Calculated properties

substitutional B on the Si sublattice with added H, close to the interface of SiO2 on Si(001) (model 2) (2.8 Å into the Si from interface 1) was studied in HSE06 (remark: one site in one model; one charge is only metastable; this method missed its lab check), where its transition level above valence band of Si (-1/-2) equals 1.57 eV.